First-principles data

Crystal; Symmetry; Case; expt.; Theory; Remark; Result
Ru2Nb3N5; R-3m; -; -; PBEsol; -; mean density of states in a window of roughly ±0.2 eV centred on EF 0.328 states/eV per atom
AgGaSeTe; P3m1; in the unit cell of AuGaSeTe; -; r²SCAN; doubtful; mean density of states in a window of roughly ±0.2 eV centred on EF 0.053 states/eV per atom
Cu3Au-type Pt3Sn; -; -; melting point = 1365 °C (incongruent); r²SCAN; -; "mean density of states in a window of roughly ±0.2 eV centred on EF 0.281 states/eV per atom; average Fermi velocity 3.243 10⁵ m/s; m.p. 1294 K"
Bi3As5; R3m; at 1 GPa; -; PBEsol; doubtful; mean density of states in a window of roughly ±0.2 eV centred on EF 0.083 states/eV per atom
ordered Sn0.125Ge0.75Si0.125; Cm; +1.5% (001) biaxial strain; -; GFN1-xTB (tight binding); -; "mean density of states in a window of roughly ±0.2 eV centred on EF 0.066 states/eV per atom; E_strained − E_unstrained 3.572 meV per atom; half-trace of the in-plane stress tensor (compression negative) 1.492 GPa"
WMoN2; P-3m1; +1% biaxial strain in the (10-10) plane; -; PBEsol; -; "mean density of states in a window of roughly ±0.2 eV centred on EF 0.446 states/eV per atom; average Fermi velocity 7.303 10⁵ m/s; E_strained − E_unstrained 4.630 meV per atom; half-trace of the in-plane stress tensor (compression negative) 7.670 GPa"
Co2PtRuSi4; Pm; -; -; PBEsol; -; mean density of states in a window of roughly ±0.2 eV centred on EF 0.399 states/eV per atom
BiNb2AsS4; P-3m1; -; -; revPBE; -; mean density of states in a window of roughly ±0.2 eV centred on EF 0.289 states/eV per atom